Calculated properties

r²SCAN gives orthorhombic YSc<sub>5</sub>Cu<sub>6</sub> in Immm a real part of the relative permittivity at 633 nm of -2.4 and an optical dielectric constant (imaginary part, 633 nm) of 8.1. r²SCAN gives tetragonal YMg<sub>2</sub>Cu<sub>2</sub> in I4/mmm a real part of the relative permittivity at 633 nm of -9.7 and an optical dielectric constant (imaginary part, 633 nm) of 12. r²SCAN gives Tb5Tl3 in I4/mcm a real part of the relative permittivity at 633 nm of -2.6 and an optical dielectric constant (imaginary part, 633 nm) of 11. r²SCAN predicts that Y4C2O in Imma has a real part of the relative permittivity at 633 nm of 3.8 and an optical dielectric constant (imaginary part, 633 nm) of 8.4. r2SCAN+rVV10 predicts that monoclinic Zr<sub>4</sub>SiTe<sub>5</sub> in C2/m has a real part of the relative permittivity at 633 nm of 3.6 and an optical dielectric constant (imaginary part, 633 nm) of 14. r²SCAN gives tetragonal CrRu<sub>2</sub>Ir in P4/mmm a real part of the relative permittivity at 633 nm of -3.4 and an optical dielectric constant (imaginary part, 633 nm) of 40. r2SCAN+rVV10 gives rhombohedral LaYGeSe in R3m a real part of the relative permittivity at 633 nm of 4.5 and an optical dielectric constant (imaginary part, 633 nm) of 8.8. r²SCAN gives orthorhombic CoGa<sub>2</sub>Al<sub>6</sub> in Immm a real part of the relative permittivity at 633 nm of 23 and an optical dielectric constant (imaginary part, 633 nm) of 21. r²SCAN gives monoclinic MgNi<sub>4</sub>Sn<sub>5</sub> in C2/m a real part of the relative permittivity at 633 nm of -6.3 and an optical dielectric constant (imaginary part, 633 nm) of 21. r²SCAN predicts that tetragonal Pt<sub>9</sub>InSb<sub>2</sub> in P4/mmm has a real part of the relative permittivity at 633 nm of 22 and an optical dielectric constant (imaginary part, 633 nm) of 39. r2SCAN+rVV10 predicts that orthorhombic BaIrSb<sub>2</sub> in Cmcm has a real part of the relative permittivity at 633 nm of 2.4 and an optical dielectric constant (imaginary part, 633 nm) of 13. r²SCAN predicts that monoclinic Ca<sub>2</sub>Mg<sub>3</sub>Cu<sub>2</sub>Ga in Cm has a real part of the relative permittivity at 633 nm of -14 and an optical dielectric constant (imaginary part, 633 nm) of 15. r²SCAN gives cubic LaYInGa in F-43m a real part of the relative permittivity at 633 nm of -6.5 and an optical dielectric constant (imaginary part, 633 nm) of 26. r²SCAN predicts that tetragonal La<sub>3</sub>ScMg<sub>4</sub> in P4/mmm has a real part of the relative permittivity at 633 nm of -9.4 and an optical dielectric constant (imaginary part, 633 nm) of 17. r²SCAN predicts that ScMoCr4 in F-43m has a real part of the relative permittivity at 633 nm of -1.2 and an optical dielectric constant (imaginary part, 633 nm) of 52. r²SCAN gives cubic Mn<sub>2</sub>NiAl in F-43m a real part of the relative permittivity at 633 nm of 5.3 and an optical dielectric constant (imaginary part, 633 nm) of 14. r²SCAN predicts that tetragonal ZrRu<sub>2</sub>Si<sub>2</sub> in I4/mmm has a real part of the relative permittivity at 633 nm of 4.9 and an optical dielectric constant (imaginary part, 633 nm) of 13. r²SCAN predicts that tetragonal Ti<sub>5</sub>Ni<sub>4</sub>Ir in P4/mmm has a real part of the relative permittivity at 633 nm of 4.4 and an optical dielectric constant (imaginary part, 633 nm) of 11. r²SCAN gives tetragonal LaRhPdSnSb in P4/nmm a real part of the relative permittivity at 633 nm of -0.07 and an optical dielectric constant (imaginary part, 633 nm) of 9.7. r²SCAN predicts that orthorhombic BaMgAl<sub>2</sub>Si in Imm2 has a real part of the relative permittivity at 633 nm of 6.7 and an optical dielectric constant (imaginary part, 633 nm) of 22. r²SCAN predicts that rhombohedral Ca<sub>3</sub>Y<sub>3</sub>MgS<sub>8</sub> in R-3m has a real part of the relative permittivity at 633 nm of 3.6 and an optical dielectric constant (imaginary part, 633 nm) of 0.32. r²SCAN gives orthorhombic ordered Hf<sub>1.5</sub>Ti<sub>0.5</sub>N in Amm2 a real part of the relative permittivity at 633 nm of 4.6 and an optical dielectric constant (imaginary part, 633 nm) of 14. r²SCAN predicts that tetragonal Mg<sub>2</sub>FeRh<sub>3</sub> in P4/mmm has a real part of the relative permittivity at 633 nm of -3.5 and an optical dielectric constant (imaginary part, 633 nm) of 21. r²SCAN gives orthorhombic Ba<sub>3</sub>Zn<sub>10</sub>In in Immm a real part of the relative permittivity at 633 nm of -12 and an optical dielectric constant (imaginary part, 633 nm) of 22. r²SCAN gives Zr2CuP in Amm2 a real part of the relative permittivity at 633 nm of 8.5 and an optical dielectric constant (imaginary part, 633 nm) of 17. r²SCAN gives orthorhombic YbPtAl in Pnma a real part of the relative permittivity at 633 nm of -6.4 and an optical dielectric constant (imaginary part, 633 nm) of 14. r²SCAN predicts that orthorhombic NdIrIn<sub>2</sub> in Cmcm has a real part of the relative permittivity at 633 nm of 3.6 and an optical dielectric constant (imaginary part, 633 nm) of 20. r2SCAN+rVV10 predicts that SrPtBi in P-6m2 has a real part of the relative permittivity at 633 nm of 3.5 and an optical dielectric constant (imaginary part, 633 nm) of 7.2. r²SCAN predicts that orthorhombic LaCuAuGa<sub>2</sub> in Imm2 has a real part of the relative permittivity at 633 nm of -8.0 and an optical dielectric constant (imaginary part, 633 nm) of 16. r²SCAN predicts that Zr6AlC4 in Cmcm has a real part of the relative permittivity at 633 nm of 7.0 and an optical dielectric constant (imaginary part, 633 nm) of 14. r²SCAN predicts that tetragonal Sr<sub>2</sub>Pt<sub>4</sub>In<sub>3</sub>Ga in P-4m2 has a real part of the relative permittivity at 633 nm of -10 and an optical dielectric constant (imaginary part, 633 nm) of 14. r²SCAN gives tetragonal Pd<sub>2</sub>AgAl<sub>3</sub> in P4/mmm a real part of the relative permittivity at 633 nm of -0.33 and an optical dielectric constant (imaginary part, 633 nm) of 13.